Task: estimate the r2SCAN result for Ni migration by the vacancy mechanism in Mo2N (I41/amd) (on Mo's site, paired with a vacancy of Mo).
Answer: QTAIM charge of Ni in the ground-state configuration 0.31 e, μ(Ni) in the lowest-energy state 0.0 Bohr magnetons, ground-state relaxation volume -5.2 Å3 and d_min(Ni-N) in the lowest-energy configuration 1.96 angstrom